Computed values

TiPd7 in Fm-3m (at 3 GPa) was studied in r2SCAN, where its incompressibility equals 207 GPa.
Within LDA, VS2H in R3m (+2% uniaxial strain along [1-100]) (remark: doubtful) is found to have a conduction-band effective mass of 0.99 m₀.
Within r2SCAN+D3(BJ), 6R-tantalum disulphide ([11-20]–[0001] shear strain: +1.2%) is found to have a theoretical E_gap of 0.00 eV.
Hf3Pt2NiAl3 in P-62m ([0001] axis strained uniaxially by +0.8%) was studied in PBEsol, where its mean density of states in a window of roughly ±0.2 eV centred on E_F equals 0.301 states/eV per atom, its strain energy equals 0.421 meV per atom and its applied uniaxial stress (σ > 0 for tension) equals 0.830 GPa.
Within MGGAC, SrCaAl2O5 in Cm is found to have a conduction-band effective mass of 0.52 m₀.
Within PBEsol, LiVSe2 in R3m (remark: doubtful) is found to have a total (electronic + ionic) dielectric constant of 20.6.
Within PET-MAD-S 1.6 (machine-learned potential), Rb2TaBr6 in Fm-3m is found to have a polycrystalline longitudinal sound velocity of 2.244 km/s, a polycrystalline shear wave velocity of 1.256 km/s and an elastic Debye temperature θ_D of 129.9 K.
SnS3 in P21/m (at 1.5 GPa) was studied in TASK, where its onset of the high-absorption region (α ≥ 10/μm) equals 1.163 eV, its optical reflectance for 589 nm light equals 35.73 %, its n at 589 nm equals 3.259, its imaginary refractive index (589 nm) equals 1.464, its n at 193 nm equals 1.936 and its imaginary refractive index (193 nm) equals 1.466.
Within r2SCAN, ZrTaGaC in P-3m1 is found to have a mean density of states in a window of roughly ±0.2 eV centred on E_F of 0.285 states/eV per atom.
Ta4WCr3N4 in Amm2 was studied in TASK, where its mean density of states in a window of roughly ±0.4 eV centred on E_F equals 0.300 states/eV per atom.
Within PBEsol, Y6Ga3O2 in I4/mmm is found to have a mean density of states in a window of roughly ±0.4 eV centred on E_F of 0.429 states/eV per atom, an isotropic shear modulus μ (Hill approximation) of 38.17 GPa, a Young's modulus (Voigt–Reuss–Hill average) of 98.60 GPa, a second-order elastic constant C11 of 138.4 GPa, a second-order elastic constant C12 of 61.52 GPa and a second-order elastic constant C13 of 45.31 GPa.
Fe2ZrGe2 in I4/mmm was studied in PET-OMat-S (machine-learned potential) (remark: without LO-TO splitting), where its highest phonon wavenumber at q = 0 (without LO–TO splitting) equals 339 cm-1.